1. Si2H6 adsorbed on Si-terminated tetragonal MoSi2(112) precovered with 7.3 O per nm², 1.24 nm² cell: rev-vdW-DF2 (remark: the surface itself rearranges; the layer rearranges into a lower form than its reference; may include a further rebuilding of the surface) longest Si-H bond length within the adsorbate 1.55 Å, Si-Si bond length within the adsorbate 2.35 Å